Simulation summary

| compound | symmetry | case | method | result |
|---|---|---|---|---|
| monoclinic AgBrCl | P2_1/m, No. 11 | uniaxial strain ∥ [010]: +2% | vdW-DF3-opt2 | DOS within ~0.2 eV of E_F 0.714 states/eV per atom |
| tetragonal LiAgAl2Se4 | I-4, No. 82 | - | GGA-PBEsol | ε_s 8 |